Formula & System & Method & Remark & Result \\
\hline
clean GaP(110) & reaction Mg (adatom) + Ga (top layer) → Mg (top layer) + Ga (adatom) (an adatom's exchange into the top layer), 1.25 nm² cell & r²SCAN+rVV10 & - & Bader partial charge of the reacting magnesium atom at the transition state 1.60 e; Bader partial charge of the reacting gallium atom at the transition state 0.26 e \\
MgO (100) surface, no adsorbates & ligand transfer O* + PCl3 → O-PCl2* + Cl*, which hands Cl to a top Mg atom (originally bonded to 5 O), surface area of 1.41 nm² per cell & r²SCAN+rVV10 & the saddle covers only a later part of the step; the saddle may be that of another motion & atomic charge of the reacting Mg atom at the transition state from Bader analysis 1.75 e; atomic charge of the reacting O atom at the transition state from Bader analysis -1.66 e; atomic charge of the reacting P atom at the transition state from Bader analysis 1.82 e; atomic charge of the reacting Cl atom at the transition state from Bader analysis -0.89 e \\